Computed values

Task: estimate the DD-PBE0 on HSE06 geometries result for the Sn_Si defect in α-quartz SiO2 in P3221 (charge -1, spin 1/2, about C1 symmetry, nucleus: O with 1 Si at 1.58 Å and 1 Sn at 1.98 Å, 1.98 Å from the atom with the most spin) (remark: a lower, rearranged state exists).
Answer: ¹⁷O hyperfine coupling (A_xx + A_yy + A_zz)/3 -44.5 MHz, ¹⁷O axial hyperfine parameter b with A∥ = a + 2b -6.04 MHz, ¹⁷O nuclear quadrupole coupling e²Qq/h -4.68 MHz and Voronoi spin population of the atom 0.037 electrons

Task: estimate the PBEsol on HSE06 geometries result for the V_O defect in m-HfO2 (charge -2, spin 1, on the O site with 4 Hf at a mean 2.20 Å, about C1 symmetry, nucleus: O with 4 Hf at 2.12 to 2.25 Å, 2.25 Å from the atom with the most spin) (remark: the ground state is unsure).
Answer: ¹⁷O hyperfine coupling (A_xx + A_yy + A_zz)/3 -2.60 MHz, ¹⁷O axial hyperfine parameter b with A∥ = a + 2b -2.28 MHz, ¹⁷O nuclear quadrupole coupling e²Qq/h -0.76 MHz and Voronoi spin population of the atom 0.113 electrons